We ran r2SCAN+rVV10 on the band of the antisymmetric deformation of CH3 bonded to Si (4 modes per cell) at the reacting site after the step O-H* + SiMe3(NC4H8) → O-SiMe2(NC4H8)* + CH4 on α-cristobalite SiO2(101) with a single-silanol density of 4.9 nm⁻² (1.6 nm² cell) (remark: not checked against measurements; the product may have lower forms) and found that its IR intensity per cell from the dynamic dipole normal to the surface is 6.1 km/mol.

We ran LAK on r2SCAN geometries on an O atom (bonded to 3 Ga at 1.82 to 1.97 Å) in amorphous Ga2O3 (defect-free, quenched sample 8) (remark: such values missed their lab check; a learned potential made the glass) and found that its ¹⁷O C_Q is 5.25 MHz.